Simulation summary

| Compound | Symmetry | Method | Result |
|---|---|---|---|
| LaNiZn₂ | R3m | r²SCAN | mean atoms-in-molecules (AIM) charge on La 1.32 e; mean atoms-in-molecules (AIM) charge on Ni -0.71 e; mean atoms-in-molecules (AIM) charge on Zn -0.31 e |
| Pd3Cu3B | Fd-3m | r²SCAN | mean atoms-in-molecules (AIM) charge on Pd -0.17 e; mean atoms-in-molecules (AIM) charge on Cu 0.11 e; mean atoms-in-molecules (AIM) charge on B 0.20 e |
| ScPd₂Si₂ | Cmc2₁ | r²SCAN | mean atoms-in-molecules (AIM) charge on Sc 1.63 e; mean atoms-in-molecules (AIM) charge on Pd -0.88 e; mean atoms-in-molecules (AIM) charge on Si 0.07 e |
| BaInBi₂ | P4/mmm | r2SCAN+rVV10 | mean atoms-in-molecules (AIM) charge on Ba 1.15 e; mean atoms-in-molecules (AIM) charge on In -0.01 e; mean atoms-in-molecules (AIM) charge on Bi -0.57 e |
| Fe₃Ni | P4/mmm | r²SCAN | mean atoms-in-molecules (AIM) charge on Fe 0.13 e; mean atoms-in-molecules (AIM) charge on Ni -0.40 e |
| Ca₃Cu₂V₃O₁₂ | I4₁/acd | r2SCAN+U | mean atoms-in-molecules (AIM) charge on Ca 1.63 e; mean atoms-in-molecules (AIM) charge on Cu 1.11 e; mean atoms-in-molecules (AIM) charge on V 2.25 e; mean atoms-in-molecules (AIM) charge on O -1.15 e |
| AgAu₂Zn₅ | I4/mmm | r²SCAN | mean atoms-in-molecules (AIM) charge on Ag -0.28 e; mean atoms-in-molecules (AIM) charge on Au -0.73 e; mean atoms-in-molecules (AIM) charge on Zn 0.35 e |
| CaLa₃Zn₃ | Cmmm | r²SCAN | mean atoms-in-molecules (AIM) charge on Ca 1.25 e; mean atoms-in-molecules (AIM) charge on La 0.89 e; mean atoms-in-molecules (AIM) charge on Zn -1.31 e |
| CsRbAgP | Ama2 | r2SCAN+rVV10 | mean atoms-in-molecules (AIM) charge on Cs 0.68 e; mean atoms-in-molecules (AIM) charge on Rb 0.74 e; mean atoms-in-molecules (AIM) charge on Ag -0.20 e; mean atoms-in-molecules (AIM) charge on P -1.22 e |
| Cs3Pb2CdBr9 | P-3m1 | r2SCAN+rVV10 | mean atoms-in-molecules (AIM) charge on Cs 0.88 e; mean atoms-in-molecules (AIM) charge on Pb 1.19 e; mean atoms-in-molecules (AIM) charge on Cd 1.09 e; mean atoms-in-molecules (AIM) charge on Br -0.68 e |
| Y₃Mg₃Pd₂Ag | P6̄2m | r²SCAN | mean atoms-in-molecules (AIM) charge on Y 1.56 e; mean atoms-in-molecules (AIM) charge on Mg 1.28 e; mean atoms-in-molecules (AIM) charge on Pd -2.77 e; mean atoms-in-molecules (AIM) charge on Ag -2.98 e |
| HfW2Mn9 | R-3m | r²SCAN | mean atoms-in-molecules (AIM) charge on Hf 1.51 e; mean atoms-in-molecules (AIM) charge on W 0.00 e; mean atoms-in-molecules (AIM) charge on Mn -0.17 e |
| Ca₄Al₅Si₆ | Cmc2₁ | r²SCAN | mean atoms-in-molecules (AIM) charge on Ca 1.36 e; mean atoms-in-molecules (AIM) charge on Al 1.58 e; mean atoms-in-molecules (AIM) charge on Si -2.22 e |
| Sr₂ZnIn | P4/mmm | r²SCAN | mean atoms-in-molecules (AIM) charge on Sr 1.26 e; mean atoms-in-molecules (AIM) charge on Zn -1.20 e; mean atoms-in-molecules (AIM) charge on In -1.32 e |
| InBr2 | Pnna | r2SCAN+rVV10 | mean atoms-in-molecules (AIM) charge on In 1.11 e; mean atoms-in-molecules (AIM) charge on Br -0.56 e |
| SrMgGaAl2 | Imm2 | r²SCAN | mean atoms-in-molecules (AIM) charge on Sr 1.34 e; mean atoms-in-molecules (AIM) charge on Mg 1.45 e; mean atoms-in-molecules (AIM) charge on Ga -2.04 e; mean atoms-in-molecules (AIM) charge on Al -0.37 e |
| La₂Mg₃Ru₂ | C2/m | r²SCAN | mean atoms-in-molecules (AIM) charge on La 1.18 e; mean atoms-in-molecules (AIM) charge on Mg 0.98 e; mean atoms-in-molecules (AIM) charge on Ru -2.65 e |
| Hf2TiRh5 | Pbam | r²SCAN | mean atoms-in-molecules (AIM) charge on Hf 1.72 e; mean atoms-in-molecules (AIM) charge on Ti 1.53 e; mean atoms-in-molecules (AIM) charge on Rh -1.00 e |
| K₄TeO₅ | I4 | r²SCAN | mean atoms-in-molecules (AIM) charge on K 0.84 e; mean atoms-in-molecules (AIM) charge on Te 3.16 e; mean atoms-in-molecules (AIM) charge on O -1.30 e |
| Cs₂NbSe₂S | C2/m | r2SCAN+rVV10 | mean atoms-in-molecules (AIM) charge on Cs 0.81 e; mean atoms-in-molecules (AIM) charge on Nb 1.59 e; mean atoms-in-molecules (AIM) charge on Se -1.07 e; mean atoms-in-molecules (AIM) charge on S -1.08 e |
| vanadium(III) oxyfluoride | Pmn2₁ | r2SCAN+U | mean atoms-in-molecules (AIM) charge on V 2.00 e; mean atoms-in-molecules (AIM) charge on O -1.21 e; mean atoms-in-molecules (AIM) charge on F -0.79 e |
| ZrIrSi | Pnma | r²SCAN | mean atoms-in-molecules (AIM) charge on Zr 1.68 e; mean atoms-in-molecules (AIM) charge on Ir -1.79 e; mean atoms-in-molecules (AIM) charge on Si 0.12 e |
| CeNiSn₃ | Cmmm | r²SCAN | mean atoms-in-molecules (AIM) charge on Ce 1.42 e; mean atoms-in-molecules (AIM) charge on Ni -0.60 e; mean atoms-in-molecules (AIM) charge on Sn -0.27 e |
| TbFe₆Ga₆ | Immm | r²SCAN | mean atoms-in-molecules (AIM) charge on Tb 1.48 e; mean atoms-in-molecules (AIM) charge on Fe -0.09 e; mean atoms-in-molecules (AIM) charge on Ga -0.16 e |